Bi2MnPdO6 (#146) by r²SCAN+U -> stiffness matrix element C15 5.1 GPa
Lu3Y13O24 (P1) by r2SCAN -> stiffness matrix element C24 -0.2 GPa, stiffness matrix element C25 -0.1 GPa, stiffness matrix element C26 -9.1 GPa, stiffness matrix element C34 0.9 GPa, stiffness matrix element C35 0.3 GPa, stiffness matrix element C36 9.4 GPa
SrBiCuOSe2 (#11) by r2SCAN -> stiffness matrix element C11 96.5 GPa, stiffness matrix element C12 36.3 GPa, stiffness matrix element C13 33.5 GPa, stiffness matrix element C22 105 GPa, stiffness matrix element C23 32.1 GPa, stiffness matrix element C33 68.2 GPa
Y4Al4O11 (#1) by r2SCAN -> stiffness matrix element C24 2.8 GPa, stiffness matrix element C25 -0.1 GPa, stiffness matrix element C26 13.4 GPa, stiffness matrix element C34 2.9 GPa, stiffness matrix element C35 -1.2 GPa, stiffness matrix element C36 6.5 GPa
Mg5In6 (P-1) by r2SCAN -> stiffness matrix element C24 -0.2 GPa, stiffness matrix element C25 1.6 GPa, stiffness matrix element C26 -0.2 GPa, stiffness matrix element C34 -0.6 GPa, stiffness matrix element C35 -2.4 GPa, stiffness matrix element C36 0.1 GPa
C3H10Br3NSn (#4) by r²SCAN+rVV10 -> stiffness matrix element C46 1.6 GPa
KNd2NbO6 (#12) by r2SCAN -> stiffness matrix element C44 48.8 GPa, stiffness matrix element C55 44.4 GPa, stiffness matrix element C66 38.6 GPa, stiffness matrix element C15 7.1 GPa, stiffness matrix element C25 -3.4 GPa, stiffness matrix element C35 3.3 GPa
Y6Bi2As3Te (#12) by r²SCAN+rVV10 -> stiffness matrix element C44 73.7 GPa, stiffness matrix element C55 41.2 GPa, stiffness matrix element C66 37.4 GPa, stiffness matrix element C15 16.5 GPa, stiffness matrix element C25 -10.1 GPa, stiffness matrix element C35 -7.9 GPa
La2Si3 (Cmcm) by r2SCAN -> stiffness matrix element C44 34.7 GPa, stiffness matrix element C55 67.1 GPa, stiffness matrix element C66 50.9 GPa
C20H18N2O6 (#2) by r²SCAN+rVV10 -> stiffness matrix element C45 7.4 GPa, stiffness matrix element C46 -3.5 GPa, stiffness matrix element C56 -3.5 GPa
GdPdIn (#189) by r2SCAN -> stiffness matrix element C11 134 GPa, stiffness matrix element C12 68.9 GPa, stiffness matrix element C13 80.7 GPa, stiffness matrix element C33 107 GPa, stiffness matrix element C44 49.4 GPa
EuNiGe (P21/c) by r2SCAN -> stiffness matrix element C11 101 GPa, stiffness matrix element C12 32.3 GPa, stiffness matrix element C13 42.9 GPa, stiffness matrix element C22 93.6 GPa, stiffness matrix element C23 56.4 GPa, stiffness matrix element C33 106 GPa
YSc2RhGa3Ge2 (#38) by r2SCAN -> stiffness matrix element C44 56.1 GPa, stiffness matrix element C55 90.0 GPa, stiffness matrix element C66 87.7 GPa
YMnTeO6 (#15) by r²SCAN+U -> stiffness matrix element C44 82.0 GPa, stiffness matrix element C55 81.6 GPa, stiffness matrix element C66 62.6 GPa, stiffness matrix element C15 17.5 GPa, stiffness matrix element C25 -25.5 GPa, stiffness matrix element C35 0.3 GPa
CrMn3As4 (#10) by r2SCAN -> stiffness matrix element C46 3.9 GPa
Sr3Ca2(PO4)3F (P1) by r2SCAN -> stiffness matrix element C24 1.8 GPa, stiffness matrix element C25 0.8 GPa, stiffness matrix element C26 -1.2 GPa, stiffness matrix element C34 0.7 GPa, stiffness matrix element C35 -1.3 GPa, stiffness matrix element C36 0.6 GPa
Y2RhIr3Ga4 (#115) by r2SCAN -> stiffness matrix element C11 199 GPa, stiffness matrix element C12 110 GPa, stiffness matrix element C13 136 GPa, stiffness matrix element C33 204 GPa, stiffness matrix element C44 24.0 GPa, stiffness matrix element C66 39.2 GPa
BiIn3S6 (P21/m) by r²SCAN+rVV10 -> stiffness matrix element C44 14.9 GPa, stiffness matrix element C55 23.0 GPa, stiffness matrix element C66 23.7 GPa, stiffness matrix element C15 -17.7 GPa, stiffness matrix element C25 -7.6 GPa, stiffness matrix element C35 -15.5 GPa
Mg2Pd3Au2 (#12) by r2SCAN -> stiffness matrix element C46 -0.1 GPa
IrSi3P2 (#1) by r2SCAN -> stiffness matrix element C11 261 GPa, stiffness matrix element C12 90.8 GPa, stiffness matrix element C13 99.1 GPa, stiffness matrix element C22 312 GPa, stiffness matrix element C23 59.9 GPa, stiffness matrix element C33 218 GPa
Sr(BF4)2 (#12) by r2SCAN -> stiffness matrix element C44 8.6 GPa, stiffness matrix element C55 27.0 GPa, stiffness matrix element C66 4.5 GPa, stiffness matrix element C15 -5.4 GPa, stiffness matrix element C25 -6.1 GPa, stiffness matrix element C35 5.6 GPa
Cu2CoTi3S8 (#166) by r2SCAN -> stiffness matrix element C11 154 GPa, stiffness matrix element C12 70.5 GPa, stiffness matrix element C13 69.9 GPa, stiffness matrix element C33 174 GPa, stiffness matrix element C44 32.3 GPa, stiffness matrix element C14 5.0 GPa
PdPt2AgB (P4/mmm) by r2SCAN -> stiffness matrix element C11 359 GPa, stiffness matrix element C12 124 GPa, stiffness matrix element C13 114 GPa, stiffness matrix element C33 277 GPa, stiffness matrix element C44 25.1 GPa, stiffness matrix element C66 42.9 GPa
LaAg2Bi2 (Cmcm) by r²SCAN+rVV10 -> stiffness matrix element C44 31.9 GPa, stiffness matrix element C55 36.0 GPa, stiffness matrix element C66 31.4 GPa
La4MgAg5 (P4/mmm) by r2SCAN -> stiffness matrix element C11 60.0 GPa, stiffness matrix element C12 43.6 GPa, stiffness matrix element C13 51.4 GPa, stiffness matrix element C33 85.2 GPa, stiffness matrix element C44 17.5 GPa, stiffness matrix element C66 27.4 GPa
SrMgSn(PO4)2 (#2) by r2SCAN -> stiffness matrix element C24 1.8 GPa, stiffness matrix element C25 -4.1 GPa, stiffness matrix element C26 5.6 GPa, stiffness matrix element C34 -4.7 GPa, stiffness matrix element C35 -15.8 GPa, stiffness matrix element C36 11.6 GPa
CrTi2Te6 (#12) by r²SCAN+rVV10 -> stiffness matrix element C11 40.3 GPa, stiffness matrix element C12 25.1 GPa, stiffness matrix element C13 19.9 GPa, stiffness matrix element C22 84.1 GPa, stiffness matrix element C23 15.0 GPa, stiffness matrix element C33 76.2 GPa
V2Ni3Pd2 (#12) by r2SCAN -> stiffness matrix element C46 -9.9 GPa
Tl2Fe(SO4)2·6H2O (#14) by r²SCAN+U -> stiffness matrix element C44 8.6 GPa, stiffness matrix element C55 12.0 GPa, stiffness matrix element C66 5.5 GPa, stiffness matrix element C15 -6.8 GPa, stiffness matrix element C25 0.5 GPa, stiffness matrix element C35 -2.5 GPa
Zn2Sn2Sb3P (#5) by r²SCAN+rVV10 -> stiffness matrix element C46 -0.1 GPa
C6H8O6 (P21) by r²SCAN+rVV10 -> stiffness matrix element C11 29.2 GPa, stiffness matrix element C12 18.1 GPa, stiffness matrix element C13 15.1 GPa, stiffness matrix element C22 32.6 GPa, stiffness matrix element C23 17.6 GPa, stiffness matrix element C33 38.7 GPa
Ca2Ir3PdGa4 (#115) by r2SCAN -> stiffness matrix element C11 164 GPa, stiffness matrix element C12 85.7 GPa, stiffness matrix element C13 117 GPa, stiffness matrix element C33 180 GPa, stiffness matrix element C44 34.0 GPa, stiffness matrix element C66 38.3 GPa